DFT results

Formula  Case  Method  Remark  Quadrupole coupling C_Q of ¹¹⁵In [MHz]  Field-gradient asymmetry η
underdense amorphous InGaZnO4 of density 5.53 g/cm³  In atom (with a share of the trapped electrons; neighbours O at 2.16, 2.18, 2.18 and 2.34 Å; nearest metal Zn at 2.57 Å; 2.91 Å from the defect) at interstitial H (charge -1; as a hydroxyl; nearest metals Ga at 2.4 Å, Zn at 2.5 Å, Ga at 2.7 Å, In at 2.9 Å and Zn at 3.0 Å)  HSE06 on r²SCAN geometries  such values missed their lab check, which had only other elements; a learned potential made the glass; metals trap two of the electrons, and in HSE06 such forms are almost never as stable as charge +1; includes a lasting rearrangement of the glass  -369  0.27